DFT (r2SCAN) run on hexagonal Si3N4 (space group P6_3/m), in the beta-Si3N4 crystal structure finished: Bader charge of N (on the site beside 3 Si) = -2.33 e, Bader charge of Si (on the site beside 4 N) = 3.10 e
r2SCAN on r2SCAN+rVV10 geometries run on clean Ru(0001), N atom (in N2; bonded to N) of reacted N2O (split into N2 (on Ru) and O (on Ru)), at a coverage of 0.99/nm² (remark: other products may be lower) finished: ground-state Bader charge of N = 0.34 e, Bader atomic charge q(N) in the core-hole final state, hole charge counted = -0.65 e, change in adsorbate Bader electron population from the ground state to the core-hole state (overestimates electron transfer) = 1.00